formula; system; theory; remark; Sn 3d core-level shift with respect to Sn_Zn in the 0 charge state [eV]
sphalerite zinc(II) selenide; Sn dopant on a Zn site (Sn_{Zn}), charge +2, atom: Sn with 4 Se at 2.56 Å, part of the defect; PBEsol ΔSCF on r2SCAN geometries; "such values missed their lab check, which had only other elements; less sure, as charge may have moved towards the hole"; 1.98